DFT results

| compound | system | functional | remark | log10 of the backward rate constant in site⁻¹ s⁻¹ at 300 °C and unit coverages |
|---|---|---|---|---|
| CHNH2(ads) → CNH2(ads) + H(ads) on Si-terminated tetragonal MoSi2(112) | - | harmonic transition-state theory on RPBE//rev-vdW-DF2 | - | 3.2 |
| SiH4(ads) → SiH3(ads) + H(ads) on Mo(110) at a Br precoverage of 3.6 nm⁻² | 1.12 nm² surface supercell | harmonic transition-state theory on r2SCAN+rVV10//rev-vdW-DF2 | the same calculation in rev-vdW-DF2 missed its lab check on clean surfaces' barriers; an adsorbed state may be short-lived | 6.8 |